formula; symmetry; system; theory; result
Cu2HfSSe2; C2/m; +2.4% uniaxial strain along [010]; r²SCAN; "energy relative to the unstrained cell 3.335 meV/atom; uniaxial stress, positive in tension 2.283 GPa"
Sn2GePb; P-6m2; (10-10) plane strained biaxially by +1.6%; SevenNet-0 (machine-learned potential); "energy relative to the unstrained cell 1.591 meV/atom; mean in-plane stress, positive in tension 0.445 GPa"